First-principles data

When a surface Co atom (bonded to 9 Co, and to O of the adsorbate; 0.1 Å above the adsorbate-free surface's top heavy atom; one of 2 alike) beside the adsorbed product of the step OMe* → O* + CH3* (earlier: OMe is adsorbed alone) on Co(0001) (clean surface) (surface concentration Γ = 1.19 nm⁻²) is calculated with r²SCAN ΔSCF on r²SCAN+rVV10 geometries (remark: its calibration, in a metal, may not carry over; the product may have lower forms; about the mean of a spin-split line), the Co 2p3/2 core-level binding energy relative to E_F (calibrated against one experimental peak) is 778.50 eV.